Ti3VO8 (C222) / hybrid DFT (HSE06) (remark: doubtful: it includes the strain energy of another functional's geometry) / mixing energy relative to TiO2 and VO2 in the I41/amd structure 4.082 meV/atom
titanium vanadium oxide TiVO4 (I-4m2) / CHGNet 0.3.0 (machine-learned potential) / mixing energy relative to TiO2 and VO2 in the I41/amd structure 2.960 meV/atom